Computed values

We ran HSE06 on TiGeO4 in I41/a and found that its lowest optical phonon at the zone centre (negative if imaginary) is 136.7 cm⁻¹.

We ran MACE-MPA-0 (machine-learned potential) on Al<sub>7</sub>AuCa<sub>2</sub> in P-4m2 and found that its lowest optical phonon at the zone centre (negative if imaginary) is 50.11 cm⁻¹.

We ran PBEsol on Pb3PtS7Te in R3m (on the lattice of Sn3PtS7Te) (remark: doubtful: differences from other cells or methods may come from unequal k-meshes, smearings or other settings) and found that its lowest optical phonon at the zone centre (negative if imaginary) is -51.35 cm⁻¹.

We ran HSE06 on TiSc<sub>2</sub>O<sub>5</sub> in Cmc2<sub>1</sub> and found that its calculated band gap is 4.99 eV.

When In5N2PAs2 in Imm2 is calculated with N12, the volume is 21.6 Å³/atom.

We ran LDA on Zn<sub>2</sub>CdTe<sub>3</sub> in Cc (+0.75% biaxial strain in the (001) plane) and found that its energy relative to the unstrained cell is 0.964 meV/atom and its mean in-plane stress, positive in tension is 0.696 GPa.

When ScK<sub>2</sub>H<sub>5</sub> in P4/mmm is calculated with LDA (remark: without LO-TO splitting), the highest zone-center phonon is 1749 cm-1.

We ran PBEsol on Al<sub>2</sub>CuAgTi<sub>2</sub> in P-6m2 and found that its lowest optical phonon at the zone centre (negative if imaginary) is 93.96 cm⁻¹, its resistivity from phonons at 300 K (in the basal plane) is 115.4 μΩ cm, its resistivity from phonons at 300 K (along c) is 20.93 μΩ cm, its electron-phonon coupling constant λ is 0.527 and its electrons' mean free path at 300 K is 2.402 nm.

We ran r2SCAN on Na2LiRhCl6 in R3 and found that its lowest optical phonon at the zone centre (negative if imaginary) is 67.22 cm⁻¹.

When tetragonal Cs2PoBrCl5 in I4mm (+3% biaxial strain in the (100) plane, other dimensions held) is calculated with PBEsol (remark: without LO-TO splitting), the highest zone-center phonon is 269 cm-1.

When As<sub>2</sub>ZrO<sub>5</sub> in Cmc2<sub>1</sub> is calculated with optB86b-vdW, the hole mass (harmonic mean over directions) is 1.810 m_e.

When Al<sub>5</sub>InAs<sub>6</sub> in C222 is calculated with PBEsol (remark: without LO-TO splitting), the highest zone-center phonon is 375 cm-1.